## polar Pca2_1 Hf0.5Zr0.5O2(001) slab between the (110) faces of two platinum electrodes shorted together, 8 cation planes thick, ordered alloy, fcc Pt strained to fit the film, abrupt single-domain model, polarization counted from cubic fluorite, polarized from bottom to top, with one O vacancy in the outermost layer at the bottom interface, one per 79 Å², neutral cell, planes counted from the interface that the polarization points away from
r²SCAN+rVV10 results
remark: not checked against measurements; the electrode is strained by up to 5.7%; an electrode reconstructed
LDOS at EF (cation plane 3): 0.00017 per eV per cation